Task: estimate the r2SCAN+rVV10 result for Ag1 Br6 Nb1 (space group R-3).
Answer: Nb–Br nearest-neighbor distance 2.53 Å and Ag–Br nearest-neighbor distance 2.81 Å

Q: What does r2SCAN+U+rVV10 give for Br6 Li1 Mn1 Tl2 (space group P21/c)?
A: The Mn–Br nearest-neighbor distance is 2.51 Å, the Li–Br nearest-neighbor distance is 2.53 Å and the Tl–Br nearest-neighbor distance is 3.30 Å.

Task: estimate the r²SCAN result for As1 C2 In1 V4 (space group P-6m2).
Answer: V–C nearest-neighbor distance 2.03 Å, V–As nearest-neighbor distance 2.51 Å and V–In nearest-neighbor distance 2.92 Å

Task: estimate the r2SCAN+rVV10 result for C7H7AgO3S (space group P21/c).
Answer: H–C nearest-neighbor distance 1.08 Å, shortest C–C bond length 1.39 Å, O–S nearest-neighbor distance 1.46 Å and Ag–O nearest-neighbor distance 2.35 Å

Q: What does r²SCAN give for ScPtGaAl (space group Cmc21)?
A: The Pt–Al nearest-neighbor distance is 2.53 Å, the Pt–Ga nearest-neighbor distance is 2.55 Å and the Sc–Pt nearest-neighbor distance is 2.77 Å.

Task: estimate the r²SCAN result for Ba1 In2 Pd1 Rh1 (space group P4/nmm).
Answer: Rh–In nearest-neighbor distance 2.69 Å, Pd–In nearest-neighbor distance 2.73 Å and Ba–Pd nearest-neighbor distance 3.47 Å

Task: estimate the r²SCAN result for In1 Ir4 Se8 (space group F-43m).
Answer: Ir–Se nearest-neighbor distance 2.47 Å and In–Se nearest-neighbor distance 2.62 Å

Task: estimate the r²SCAN result for Br2 F11 Rb1 (space group I4/mcm).
Answer: Br–F nearest-neighbor distance 1.75 Å and Rb–F nearest-neighbor distance 2.87 Å

Q: What does r2SCAN+rVV10 give for C8H20Cl4MoO2 (space group P21/c)?
A: The H–C nearest-neighbor distance is 1.08 Å, the C–O nearest-neighbor distance is 1.47 Å, the Mo–O nearest-neighbor distance is 2.06 Å and the Mo–Cl nearest-neighbor distance is 2.37 Å.

Task: estimate the r²SCAN result for Ag1 Al3 Sr1 (space group I4mm).
Answer: Ag–Al nearest-neighbor distance 2.65 Å and Sr–Al nearest-neighbor distance 3.33 Å

Task: estimate the r2SCAN+rVV10 result for Am1 At1 F1 (space group P4/nmm).
Answer: Am–F nearest-neighbor distance 2.53 Å and Am–At nearest-neighbor distance 3.43 Å

Q: What does r2SCAN+rVV10 give for La2 Sb1 (space group P4/nmm)?
A: The shortest La–La bond length is 3.27 Å and the La–Sb nearest-neighbor distance is 3.35 Å.

Q: What does r2SCAN+rVV10 give for C20H36N4O4P2S4 (space group P-1)?
A: The C–S nearest-neighbor distance is 1.68 Å and the P–S nearest-neighbor distance is 1.92 Å.

Q: What does r²SCAN give for P1 Pt3 Y2 (space group Fmmm)?
A: The Pt–P nearest-neighbor distance is 2.31 Å and the Y–Pt nearest-neighbor distance is 3.05 Å.

Q: What does r²SCAN give for As3 Ni4 Sr2 Zn1 (space group P-4m2)?
A: The Ni–As nearest-neighbor distance is 2.40 Å, the Ni–Zn nearest-neighbor distance is 2.40 Å and the Sr–As nearest-neighbor distance is 3.18 Å.

Task: estimate the r2SCAN+rVV10 result for AgMnTe3 (space group C2/c).
Answer: Mn–Te nearest-neighbor distance 2.73 Å and Ag–Te nearest-neighbor distance 2.76 Å

Q: What does r²SCAN give for Ga2 Mg4 N1 (space group I41/amd)?
A: The Mg–N nearest-neighbor distance is 2.11 Å and the shortest Ga–Ga bond length is 2.72 Å.

Task: estimate the r²SCAN result for Ag3 Ba2 Pt1 (space group Fmmm).
Answer: Pt–Ag nearest-neighbor distance 2.73 Å, Ba–Pt nearest-neighbor distance 3.42 Å and Ba–Ag nearest-neighbor distance 3.48 Å

Q: What does r2SCAN+rVV10 give for Br2 Gd1 O2 Sb1 (space group P4mm)?
A: The Sb–O nearest-neighbor distance is 2.23 Å, the Gd–O nearest-neighbor distance is 2.29 Å, the Gd–Br nearest-neighbor distance is 3.09 Å and the Sb–Br nearest-neighbor distance is 3.18 Å.

Q: What does r²SCAN give for KGaAs2O7 (space group P-1)?
A: The As–O nearest-neighbor distance is 1.66 Å, the Ga–O nearest-neighbor distance is 1.94 Å and the K–O nearest-neighbor distance is 2.75 Å.

Task: estimate the r2SCAN+rVV10 result for Br6 Os1 Pb1 (space group C2/c).
Answer: Os–Br nearest-neighbor distance 2.45 Å and Pb–Br nearest-neighbor distance 3.09 Å

Q: What does r2SCAN+U give for Ce1 Cl6 K1 Rb2 (space group P21/c)?
A: The Ce–Cl nearest-neighbor distance is 2.76 Å, the K–Cl nearest-neighbor distance is 3.08 Å and the Rb–Cl nearest-neighbor distance is 3.29 Å.

Task: estimate the r²SCAN result for Ba2ZrTiS6 (space group R-3m).
Answer: Ti–S nearest-neighbor distance 2.39 Å, Zr–S nearest-neighbor distance 2.49 Å and Ba–S nearest-neighbor distance 3.47 Å

Task: estimate the r²SCAN result for Nowotny chimney-ladder Rh17Ge22.
Answer: Rh–Ge nearest-neighbor distance 2.40 Å

Q: What does r2SCAN+rVV10 give for K3InU3S8 (space group R-3m)?
A: The In–S nearest-neighbor distance is 2.71 Å, the U–S nearest-neighbor distance is 2.77 Å and the K–S nearest-neighbor distance is 3.17 Å.

Q: What does r²SCAN give for Ba2 Ga1 Sr1 (space group P4/mmm)?
A: The Ba–Ga nearest-neighbor distance is 3.50 Å and the shortest Sr–Sr bond length is 4.19 Å.

Q: What does r2SCAN+rVV10 give for C1 Fe1 Y2 (space group Immm)?
A: The Fe–C nearest-neighbor distance is 1.86 Å and the Y–C nearest-neighbor distance is 2.44 Å.

Task: estimate the r²SCAN result for O5 S1 Tc1 (space group C2/c).
Answer: S–O nearest-neighbor distance 1.45 Å and Tc–O nearest-neighbor distance 1.82 Å

Q: What does r²SCAN give for Ir1 Sc6 Zn5 (space group Cmmm)?
A: The Sc–Ir nearest-neighbor distance is 2.80 Å and the Sc–Zn nearest-neighbor distance is 2.83 Å.

Task: estimate the r²SCAN result for Ca2MnPd3Ge4 (space group P-4m2).
Answer: Pd–Ge nearest-neighbor distance 2.50 Å, Mn–Ge nearest-neighbor distance 2.54 Å and Ca–Ge nearest-neighbor distance 3.23 Å

Task: estimate the r²SCAN result for B6 Mg2 Mo1 (space group P6/mmm).
Answer: shortest B–B bond length 1.74 Å, Mo–B nearest-neighbor distance 2.42 Å and Mg–B nearest-neighbor distance 2.44 Å

Q: What does r²SCAN give for Ge5 Ho2 Ru3 (space group Ibam)?
A: The Ru–Ge nearest-neighbor distance is 2.40 Å and the Ho–Ge nearest-neighbor distance is 2.97 Å.